hybrid DFT (HSE06) gives tetragonal Sc4SiTe3 in I4/mmm, tetragonal a density of states within about 0.4 eV of the Fermi energy of 0.367 states/eV per atom.

DFT (PBEsol) gives an In-for-Al substitution (InAl) (next to 8 Al and 4 Nb) in tetragonal Ti2NbAl5 in I4/mmm, tetragonal (1/25 substitution) a density of states within about 0.4 eV of the Fermi energy of 0.607 states/eV per atom.

BEEF-vdW predicts that a P-for-Te substitution (PTe) (site 4 of 4) in trigonal Hf4PtSe6Te4 in P3m1, trigonal (P doping level: 25%) has a density of states within about 0.4 eV of the Fermi energy of 0.289 states/eV per atom.

r2SCAN+D3(BJ) gives a Cl-for-Se substitution (ClSe) (site 1 of 4) in triclinic ordered PtSe1.6Te0.4 in P-1, triclinic (1/16 substitution) a density of states within about 0.4 eV of the Fermi energy of 0.294 states/eV per atom.